Formula & Space group & Case & Functional & Remark & Result \\
\hline
hafnium nitride (Hf$_{3}$N$_{2}$) & No. 167 & (10-11) face, 4.6 Å thick film & GGA-PBEsol & - & surface energy 2.45 J/m² \\
YIrZn intermetallic & No. 63 & (100) face, 4.1 Å thick film & HSEsol & doubtful: it includes the strain energy of another functional's geometry & surface energy 1.50 J/m² \\
Co2PtNi2 & I4/mmm & (110) surface, 5.5 Å film & HSE03 & doubtful: the run may have ended in a false, metastable or unconverged electronic or spin state & net magnetic moment 1.26 μB per atom \\
strontium gallium sulfide (SrGa$_{2}$S$_{4}$) & No. 66 & antimony atom occupying a sulfur lattice site (site 1 of 2), 1 in every 32 substituted & r2SCAN+D3(BJ)-ATM & - & net spin moment of the cell 1 μB; largest spin moment on one atom 0.333 μB \\